| Compound | Space group | Theory | Cell volume per atom [Å^3/atom] |
|---|---|---|---|
| rhombohedral PdSi12As6 | R-3 | r²SCAN | 21.4 |